Calculated properties

According to LAK on r2SCAN geometries, an O atom (bonded to 3 Ga at 1.85 to 1.96 Å) in Ga-Zn-O in the amorphous phase (Ga:Zn at. ratio 5:1) (pristine, quenched model 4) (remark: such values missed their lab check; a learned potential made the glass) has a NQCC C_Q for ¹⁷O of 4.76 MHz.